Calculations on a Hf atom (bonded to 5 O at 1.95 to 2.12 Å; 2.1 Å from the defect's centre; 1.7 Å into the monoclinic HfO2 from the interface) at an O vacancy (charge +2; 0.8 Å into the monoclinic HfO2 from the interface) in a stack of m-phase HfO₂(001) on an amorphous SiO₂ layer with HSE06 ΔSCF (remark: atoms' shifts narrowly missed their lab check; one small model of the interface; the frozen core made Hf's shifts 21% too large in test molecules; not converged with the cell's size) yield a core-level Hf 4f binding-energy shift (relative to the mean line inside the monoclinic HfO2 without the defect) of 1.21 eV.